{"formula": "the reaction Rh(acac)(CO)2* + H* → Rh(CO)2* + Hacac* on Rh(211) precovered with 11.2 H per nm²", "case": "1.78 nm² cell, Hacac: acetylacetone (enol), acac: acetylacetonate", "xc": "harmonic transition-state theory on rev-vdW-DF2", "remark": "this method missed its lab check on clean surfaces' barriers; the barrier may be too low, as DFT didn't follow the whole path; DFT didn't follow the whole path; may be too fast, as any rise to the separated fragments isn't counted", "log10(kf/s⁻¹) at 200 °C, per site at unit coverages": 9.3, "log10(kf/s⁻¹) at 300 °C, per site at unit coverages": 10.0, "log10(kf/s⁻¹) at 400 °C, per site at unit coverages": 10.5}